Computed values

Compound, Space group, System, Functional, Remark, Surface energy [J/m²]
monoclinic Zr2Al5Si(110), "C2/m, No. 12", -, r²SCAN, -, 1.62
orthorhombic Re2OsIr(011), "Pmm2, No. 25", -, r²SCAN, -, 3.48
orthorhombic Y3Se2S(130), "Immm, No. 71", -, r²SCAN, -, 0.54
trigonal GaGeCN(01-11), "P3m1, No. 156", -, r²SCAN, may be polar, 2.28
La16Al15SbO48, R3, (01-12) surface, r²SCAN, may be polar, 1.59
hexagonal Sc2SiBSe(0001), "P-6m2, No. 187", -, r²SCAN, -, 1.34
hexagonal ScRh2In(10-16), "P6_3/mmc, No. 194", -, r²SCAN, -, 1.37
monoclinic Na2Hf3O6(O2), "P2_1/m, No. 11", (100) slab, r²SCAN, -, 0.25
orthorhombic Tl2Ta3NbO11(130), "C222_1, No. 20", -, r²SCAN, perhaps lowered by a distortion, 0.80
monoclinic CsTlZrTe2Se(110), "P2_1/c, No. 14", -, r²SCAN, -, 0.10
tetragonal MgCdSn2P4(211), "I-4, No. 82", -, r2SCAN+rVV10, -, 0.90
orthorhombic CuGe2P3(201), "Imm2, No. 44", -, r²SCAN, -, 0.93
hexagonal CrTaN2(11-20), "P6_3/mmc, No. 194", -, GGA-PBEsol, -, 2.63
cubic Ca6Sn2NH(111), "Fm-3m, No. 225", -, r²SCAN, may be polar, 0.82
KCaH3, Pnma, (100) surface, r²SCAN, -, 0.49
L12 LaSn3, Pm-3m, (111) surface, r²SCAN, -, 0.51
tetragonal AgZn2InTe4(103), "I-4, No. 82", -, r2SCAN+rVV10, -, 0.49
Ir6Zn2B, Fm-3m, (111) surface, r²SCAN, -, 2.10
monoclinic Ac4IrCSeI(001), "C2/m, No. 12", -, r²SCAN, -, 0.31
orthorhombic SnGe2O6(311), "Pbcn, No. 60", -, r²SCAN, -, 1.42
tetragonal FeAlN2(203), "P-4m2, No. 115", -, r²SCAN, may be polar, 2.34
cubic Cs3TlSiTe4(210), "P-43n, No. 218", -, r2SCAN+rVV10, perhaps lowered by a distortion, 0.27
tetragonal LiIn2GaAs2Se2(001), "P-4m2, No. 115", -, r2SCAN+rVV10, -, 0.49
Si4C4O, P-3m1, (11-21) surface, r²SCAN, -, 2.81
tetragonal La4Bi2Sb(312), "I-42d, No. 122", -, GGA-PBEsol, -, 0.90
monoclinic Sr3Ca2YAlSn5O18(100), "P2_1, No. 4", -, r²SCAN, -, 1.38
Zr4N5, C2/m, (001) surface, GGA-PBEsol, -, 1.39
monoclinic LiSnS(001), "C2/m, No. 12", -, r²SCAN, -, 0.36
Sc5SbTe5, C2/m, (20-1) surface, r2SCAN+rVV10, -, 0.60
hexagonal BaPt3Zn2(21-31), "P6/mmm, No. 191", -, r2SCAN+rVV10, -, 1.52
monoclinic strontium nickelate(11-1), "C2/c, No. 15", without spin polarization, r2SCAN+rVV10, -, 1.32
monoclinic Pt2GeP2S(100), "P2_1, No. 4", -, r²SCAN, may be polar, 1.45